[r²SCAN] titanium diboride (TiB2) (P6/mmm), interstitial vanadium diffusion (remark: not checked against measurements; may not be converged with the cell's size): solution energy at the highest saddle point, relative to bulk V = 10.74 eV
[r²SCAN] molybdenum disilicide (MoSi2) (I4/mmm), Ir_{i} diffusion (remark: not checked against measurements; may not be converged with the cell's size): solution energy at the highest saddle point, relative to bulk Ir = 7.69 eV
[optB86b-vdW on r²SCAN geometries] tantalum nitride (TaN) (P-62m), Si_{i} diffusion (remark: not checked against measurements; may not be converged with the cell's size; a lower path may be missing): solution energy at the highest saddle point, relative to bulk Si = 9.56 eV
[optB86b-vdW on r²SCAN geometries] niobium (Nb) (Im-3m), Rh_{i} diffusion (remark: not checked against measurements): solution energy at the highest saddle point, relative to bulk Rh = 2.34 eV